Bi$_3$O$_2$S$_2$I (No. 104) by r2SCAN+D4 → net spin moment 0.00 μB/atom
Ca4SiTe2 (I-42d) by r2SCANh → net spin moment 0.00 μB/atom